Simulation summary

DFT (LDA) run on BN in #187, neutral v_N (site 2 of 2), periodic cell with 36 atoms (remark: doubtful: the moment doesn't fit the electron count, so bands are partly filled on this k-mesh) finished: total spin magnetic moment of the cell = 0.800 Bohr magnetons, largest local magnetic moment (spin contribution) = 0.037 Bohr magnetons
DFT-PBE run on B20 CoSi, Fe_Co, 12.5% Fe-doped (remark: doubtful: the moment doesn't fit the electron count, so bands are partly filled on this k-mesh) finished: total spin magnetic moment of the cell = 0.829 Bohr magnetons, largest local magnetic moment (spin contribution) = 0.348 Bohr magnetons
DFT-PBEsol run on LaYNb2O8 in C2, neutral Nb vacancy (site 2 of 2), 24-atom cell finished: total spin magnetic moment of the cell = 1 Bohr magnetons, largest local magnetic moment (spin contribution) = 0.273 Bohr magnetons
DFT-r2SCAN run on GaAlInN3 in #156, C_N (next to 3 Ga and 3 In), 16.7% C-doped (remark: doubtful) finished: total spin magnetic moment of the cell = 0.210 Bohr magnetons, largest local magnetic moment (spin contribution) = 0.099 Bohr magnetons
AM05 run on CsO3Cl in #11, Se_Cl, 12.5% Se-doped finished: total spin magnetic moment of the cell = 1 Bohr magnetons, largest local magnetic moment (spin contribution) = 0.248 Bohr magnetons
DFT (LDA) run on SbSBr in #62, neutral v_Br, periodic cell with 24 atoms (remark: doubtful) finished: total spin magnetic moment of the cell = 0.284 Bohr magnetons, largest local magnetic moment (spin contribution) = 0.061 Bohr magnetons
DFT-PBEsol run on β-Sn3N4 in P63/m, Ge substituting for N (site 1 of 2), 1 in 16 (remark: doubtful) finished: total spin magnetic moment of the cell = 0.333 Bohr magnetons, largest local magnetic moment (spin contribution) = 0.018 Bohr magnetons
DFT (LDA) run on Ga2SeS in P-6m2, As substituting for Se, 1 in 8 (remark: doubtful) finished: total spin magnetic moment of the cell = 0.001 Bohr magnetons, largest local magnetic moment (spin contribution) = 0.000 Bohr magnetons
r2SCAN+rVV10 run on SnSi5C6 in #156, neutral v_Si (site 3 of 5), periodic cell with 48 atoms (remark: doubtful) finished: total spin magnetic moment of the cell = 0.248 Bohr magnetons, largest local magnetic moment (spin contribution) = 0.325 Bohr magnetons
PW91 run on SnGeS2, Al_Sn in a sheet, 25% Al-doped finished: total spin magnetic moment of the cell = 1 Bohr magnetons, largest local magnetic moment (spin contribution) = 0.137 Bohr magnetons
DFT (LDA) run on Bi3V3N8 in #6, neutral Va_Bi (site 3 of 3), periodic cell with 28 atoms (remark: doubtful: the moment doesn't fit the electron count, so bands are partly filled on this k-mesh) finished: total spin magnetic moment of the cell = 2.301 Bohr magnetons, largest local magnetic moment (spin contribution) = 0.700 Bohr magnetons
PBE+D3 run on Al3PAs2 in Cm, neutral As vacancy (site 3 of 4), 36-atom cell finished: total spin magnetic moment of the cell = 0.998 Bohr magnetons, largest local magnetic moment (spin contribution) = 0.046 Bohr magnetons
r2SCAN+D3(BJ) run on CsInO2 in P63/mmc, neutral In vacancy, 32-atom cell finished: total spin magnetic moment of the cell = 3 Bohr magnetons, largest local magnetic moment (spin contribution) = 0.425 Bohr magnetons
DFT-PBE run on K5Sr2Sb3 in #69, Ba_K (12-fold site), on 1 of 15 sublattice sites (remark: doubtful) finished: total spin magnetic moment of the cell = 0.184 Bohr magnetons, largest local magnetic moment (spin contribution) = 0.004 Bohr magnetons
DFT-PBE run on K2TaNbO6 in #123, neutral v_K, periodic cell with 30 atoms (remark: doubtful) finished: total spin magnetic moment of the cell = 0.369 Bohr magnetons, largest local magnetic moment (spin contribution) = 0.024 Bohr magnetons
DFT-PBE run on KAlMo2O8 in #164, neutral v_Mo, periodic cell with 36 atoms finished: total spin magnetic moment of the cell = 2 Bohr magnetons, largest local magnetic moment (spin contribution) = 0.715 Bohr magnetons
DFT-PBEsol run on beta-Si3N4, B_Si, on 1 of 12 sublattice sites (remark: doubtful: the moment doesn't fit the electron count, so bands are partly filled on this k-mesh) finished: total spin magnetic moment of the cell = 0.778 Bohr magnetons, largest local magnetic moment (spin contribution) = 0.083 Bohr magnetons
DFT (LDA) run on Na3Bi in Fm-3m, neutral Bi vacancy, 32-atom cell (remark: doubtful) finished: total spin magnetic moment of the cell = 0.000 Bohr magnetons, largest local magnetic moment (spin contribution) = 0.000 Bohr magnetons
DFT-PBE run on orthorhombic BaTiO3, neutral v_O (next to 1 Ti), periodic cell with 30 atoms (remark: doubtful: the moment doesn't fit the electron count, so bands are partly filled on this k-mesh) finished: total spin magnetic moment of the cell = 1.205 Bohr magnetons, largest local magnetic moment (spin contribution) = 0.114 Bohr magnetons
DFT-PBEsol run on GaAl3P2As2 in #6, Sn_Ga, on 1 of 4 sublattice sites (remark: doubtful) finished: total spin magnetic moment of the cell = 0.128 Bohr magnetons, largest local magnetic moment (spin contribution) = 0.023 Bohr magnetons
rev-vdW-DF2 run on W2SSe3 in #156, neutral S_W (next to 3 S and 3 Se), periodic cell with 24 atoms (remark: doubtful) finished: total spin magnetic moment of the cell = 0.500 Bohr magnetons, largest local magnetic moment (spin contribution) = 0.051 Bohr magnetons
DFT-PBEsol run on Al4P3As in I-42m, Sn substituting for As, under -0.5% of biaxial strain in the (001) plane, 1 in 4 (remark: doubtful) finished: total spin magnetic moment of the cell = 0.331 Bohr magnetons, largest local magnetic moment (spin contribution) = 0.089 Bohr magnetons
DFT-PBE run on MgZnGe2O6 in #26, neutral v_Mg, periodic cell with 40 atoms finished: total spin magnetic moment of the cell = 2 Bohr magnetons, largest local magnetic moment (spin contribution) = 0.282 Bohr magnetons
DFT (LDA) run on B1 BaTe, neutral H_i, periodic cell with 32 atoms finished: total spin magnetic moment of the cell = 1 Bohr magnetons
BLYP run on InAlO3 in R3c, Cd substituting for In, 1 in 8 (remark: doubtful: a missing or small moment may come from starting with too little spin, or none) finished: total spin magnetic moment of the cell = 0.000 Bohr magnetons, largest local magnetic moment (spin contribution) = 0.000 Bohr magnetons
DFT (LDA) run on In4Se3S in #156, Bi_Se (site 2 of 3), 8.33% Bi-doped (remark: doubtful: the moment doesn't fit the electron count, so bands are partly filled on this k-mesh) finished: total spin magnetic moment of the cell = 0.552 Bohr magnetons, largest local magnetic moment (spin contribution) = 0.307 Bohr magnetons
PBE+D3(BJ) run on Ga4TeSe2S in #156, N_S, on 1 of 4 sublattice sites (remark: doubtful) finished: total spin magnetic moment of the cell = 0.214 Bohr magnetons, largest local magnetic moment (spin contribution) = 0.036 Bohr magnetons
DFT-r2SCAN run on Ba2LiOsO6 in Fm-3m, Sr substituting for Ba, 25% Sr finished: total spin magnetic moment of the cell = 1.999 Bohr magnetons, largest local magnetic moment (spin contribution) = 0.715 Bohr magnetons
PBE+D3 run on LiGaS2 in R3m, neutral Li vacancy, 28-atom cell finished: total spin magnetic moment of the cell = 1 Bohr magnetons, largest local magnetic moment (spin contribution) = 0.268 Bohr magnetons
DFT-r2SCAN run on Na3BiO4 in #13, neutral v_Na (site 3 of 3), periodic cell with 32 atoms finished: total spin magnetic moment of the cell = 1.002 Bohr magnetons, largest local magnetic moment (spin contribution) = 0.428 Bohr magnetons
SCAN run on LuBi2O4Cl in #123, Ti_Bi, 25% Ti-doped finished: total spin magnetic moment of the cell = 1 Bohr magnetons, largest local magnetic moment (spin contribution) = 0.764 Bohr magnetons
DFT-PBEsol run on HfTi3O8 in #21, neutral v_O (site 2 of 3), periodic cell with 36 atoms (remark: doubtful) finished: total spin magnetic moment of the cell = 0.417 Bohr magnetons, largest local magnetic moment (spin contribution) = 0.064 Bohr magnetons